Simulation summary

According to r²SCAN+rVV10, a shorted capacitor of polar (Pca21) Hf0.5Zr0.5O2 (111) between Rh(111) electrodes (6 cation planes thick, ordered alloy, fcc Rh strained to fit the film, abrupt single-domain model, polarization counted from cubic fluorite, with 1/2 N added for each outermost cation at its top interface, polarized toward the top interface, at the interface that the polarization points toward) (remark: not checked against measurements) has an areal density of contacts from the film's Hf to the electrode's Rh of 13.3 per nm², a shortest length of contacts from the film's Hf to the electrode's Rh of 2.85 Å, a mean length of contacts from the film's Hf to the electrode's Rh of 3.35 Å, an areal density of contacts from the film's Zr to the electrode's Rh of 13.3 per nm², a shortest length of contacts from the film's Zr to the electrode's Rh of 2.95 Å and a mean length of contacts from the film's Zr to the electrode's Rh of 3.35 Å.